Simulation summary

With r²SCAN, harmonic, we obtain for MnFeNi2B4 (Pmm2) a lowest Γ-point optical phonon frequency (r2SCAN, negative if imaginary) of 164 cm-1, an ω$_{max}$(Γ) (r2SCAN, no LO-TO splitting) of 786 cm-1, a softest cell-doubling zone-boundary phonon in r2SCAN (imaginary frequencies given as negative) of 98 cm-1, a largest imaginary phonon frequency (r2SCAN, given as negative, 0 if none) of 0 cm-1, a maximum phonon energy ħω_max (r²SCAN) of 816 cm-1 and a first moment of the normalized r2SCAN phonon density of states of 402 cm-1. With r2SCAN, we obtain for LaDyNi3P3O (P4/nmm) an elastic shear modulus of 63 GPa and a Young's modulus of 163 GPa. Calculations on tetragonal CsTaO$_{3}$ (P4mm) with r2SCAN yield a static ε$_{r}$ of 15.3. Calculations on YCrWO6 (P312) with r2SCAN yield an elastic shear modulus of 74 GPa and a Young's modulus of 193 GPa.